First-principles data

compound, system, functional, remark, IAO partial charge on O in the ground state [e]
amorphous Al2O3 on the (001) surface of SnO, O atom (bonded to 4 Al at 1.79 to 2.17 Å; 5.7 Å into the amorphous Al2O3 from the interface) in a stack, HSE06 on HSE06+D3(BJ) geometries, one small model of the interface, -0.88
HfO2/SiO2 on Si(001) (model 2), O atom (bonded to 1 Si at 1.60 Å and 1 Hf at 1.97 Å with an angle of 146°; 0.8 Å into the amorphous SiO2 from the SiO2/HfO2 interface nearest the channel's lower face) in a stack, hybrid DFT (HSE06), one small model of the interface, -0.87
bilayer model 2 of a-SiO2 on top of a-InGaZnO4, O atom (bonded to 1 Si at 1.58 Å and 1 In at 1.98 Å with an angle of 141°; 0.2 Å into the amorphous InGaZnO4 from the interface) in a stack, hybrid DFT (HSE06), one small model of the interface, -0.91
orthorhombic-phase (100) Hf0.5Zr0.5O2 on top of a-SiO2, "O atom (bonded to 1 Si at 1.70 Å, 1 Zr at 2.06 Å and 1 Hf at 2.20 Å; 2.2 Å from the defect's centre; 0.1 Å into the amorphous SiO2 from the interface) at an O vacancy (charge -2; 0.3 Å into the orthorhombic Hf0.5Zr0.5O2 from the interface) in a stack", hybrid DFT (HSE06), one small model of the interface; the alloy is an ordered stand-in, -0.83
(001)Si/HfO2 structure, O atom (bonded to 2 Si at 1.64 Å with an angle of 157°; 1.6 Å from the defect's centre; 0.2 Å into the Si from the interface) at a Si dangling bond (backed by two Si and one O) (charge 0; spin moment 1 μB; 0.6 Å into the Si from the interface) in a stack, hybrid DFT (HSE06), one small model of the interface, -0.90
amorphous HfO2 on amorphous SiO2, O atom (bonded to 3 Hf at 2.02 to 2.11 Å; 2.3 Å from the defect's centre; 1.2 Å into the amorphous HfO2 from the interface) at interstitial H (charge -1; 3.0 Å into the amorphous HfO2 from the interface) in a stack, hybrid DFT (HSE06), one small model of the interface, -0.73
amorphous SiO2 capped with amorphous ZrO2, O atom (bonded to 4 Zr at 2.05 to 2.57 Å; 4.8 Å into the amorphous ZrO2 from the interface) in a stack, hybrid DFT (HSE06), one small model of the interface, -0.77
amorphous Al2O3 capped with amorphous ZrO2, O atom (bonded to 4 Al at 1.82 to 2.12 Å; 3.9 Å into the amorphous Al2O3 from the interface) in a stack, hybrid DFT (HSE06), one small model of the interface, -0.86
amorphous HfO2 capped with amorphous La2O3, O atom (bonded to 3 Hf at 2.04 to 2.10 Å; 5.9 Å into the amorphous HfO2 from the interface) in a stack, hybrid DFT (HSE06), one small model of the interface, -0.75
SiO2 on the polar planes of SiC (4H polytype), "O atom (bonded to 2 Si at 1.61 Å with an angle of 160°; 3.1 Å from the defect's centre; 4.1 Å into the amorphous SiO2 from the interface at the Si face (0001) of 4H-SiC) at a C dangling bond (backed by three Si, a C adatom over a second-layer C) with added F (charge 0; 1.1 Å into the amorphous SiO2 from the interface at the Si face (0001) of 4H-SiC) in a stack", hybrid DFT (HSE06), one small model of the interface, -0.92
(111)Si/SiO2 structure, O atom (bonded to 2 Si at 1.61 to 1.65 Å with an angle of 152°; 4.2 Å from the defect's centre; 0.9 Å into the amorphous SiO2 from the interface) at interstitial H (charge -1; 0.6 Å into the amorphous SiO2 from the interface) in a stack, hybrid DFT (HSE06), one small model of the interface; a lower structure may be missing, -0.91
amorphous InGaZnO4 capped with amorphous Al2O3, O atom (bonded to 1 Al at 1.82 Å and 2 Ga at 1.84 to 1.89 Å; 0.3 Å into the amorphous InGaZnO4 from the interface) in a stack, hybrid DFT (HSE06), one small model of the interface, -0.82
SiO2 on the polar faces of GaN, "O atom (bonded to 1 H at 0.98 Å, 1 Si at 1.68 Å and 1 Ga at 1.92 Å; bonded to the added H; 2.9 Å into the amorphous SiO2 from the interface at the N face (000-1) of GaN) at interstitial H (charge +1; 3.6 Å into the amorphous SiO2 from the interface at the N face (000-1) of GaN) in a stack", hybrid DFT (HSE06), one small model of the interface, -0.73
orthorhombic-phase (100) HfO2 on top of a-Al2O3, O atom (bonded to 3 Hf at 2.04 to 2.15 Å; 5.8 Å into the orthorhombic HfO2 from the interface) in a stack, hybrid DFT (HSE06), one small model of the interface, -0.78
SiO2/Si0.75Ge0.25(001) with the substrate at its relaxed lattice constant, O atom (bonded to 2 Si at 1.61 to 1.62 Å with an angle of 158°; 0.2 Å into the Si0.75Ge0.25 from the interface) in a stack, hybrid DFT (HSE06), one small model of the interface; the alloy is an ordered stand-in, -0.92